At the r²SCAN+D3(BJ)-ATM level, YSc3Al4O12 [Pm, no. 6] shows a reciprocal of the direction-averaged inverse hole effective mass of 1.115 m0 and an energy relative to the composition-weighted average of ScAlO3 and YAlO3 in their Pnma forms of 13.39 meV atom⁻¹. At the r²SCAN+D3(BJ) level, an atomically thin sheet of TiP2S6 [R3, no. 146] (layer count 1) shows a reciprocal of the direction-averaged inverse hole effective mass of 1.045 m0. According to r²SCAN, Cd2HgSSe2 [P3m1, no. 156] has a reciprocal of the direction-averaged inverse hole effective mass of 0.131 m0. According to r²SCAN+D3(BJ), GaAlSe3 [C2/m] has a reciprocal of the direction-averaged inverse hole effective mass of 1.204 m0. According to GGA-PBEsol, In3GaAl4Sb8 [Pm] (remark: doubtful: the gap is so narrow that the bands may be inverted) has a reciprocal of the direction-averaged inverse hole effective mass of 0.076 m0. At the HSE06+D3 level, an atomically thin sheet of LiScI4 [C2/m, no. 12] (4 layers thick) (remark: doubtful) shows a reciprocal of the direction-averaged inverse hole effective mass of 0.811 m0. At the r²SCAN+D3(BJ) level, an atomically thin sheet of ScTeI [Pmmn, no. 59] (2 layers thick) shows a reciprocal of the direction-averaged inverse hole effective mass of 0.252 m0. At the r²SCAN+D3(BJ) level, a sheet of PdP2S6 [C2] (2 layers) shows a reciprocal of the direction-averaged inverse hole effective mass of 0.727 m0. At the r²SCAN level, FrRuF6 [R-3m, no. 166] (remark: doubtful) shows a reciprocal of the direction-averaged inverse hole effective mass of 8.408 m0. According to GGA-PBEsol, K2TeIBr3 [Fmm2, no. 42] has a reciprocal of the direction-averaged inverse hole effective mass of 2.101 m0, an isotropic shear modulus μ (Hill approximation) of 5.35 GPa, a Young's modulus E in the Hill approximation of 13.73 GPa, a highest zone-center phonon frequency of the computed cell of 163.8 1/cm, an energy relative to the composition-weighted average of K2TeI4 and K2TeBr4 in their I4/mmm forms of 3.918 meV atom⁻¹ and a ν_VRH of 0.284. At the r²SCAN level, ordered Cd0.75Hg0.25Se [Cm, no. 8] shows a reciprocal of the direction-averaged inverse hole effective mass of 0.136 m0. According to r²SCAN+D3(BJ)-ATM, Hf3ZrPt4Ga2Bi2 [C2, no. 5] has a reciprocal of the direction-averaged inverse hole effective mass of 0.370 m0 and an energy relative to the composition-weighted average of Zr2Pt2GaBi and Hf2Pt2GaBi in their I-42d forms of -0.365 meV atom⁻¹.